| formula | symmetry | theory | calculated Eg^dir [eV] |
|---|---|---|---|
| scheelite-type YAsO₄ | I4₁/a | r2SCAN | 4.91 |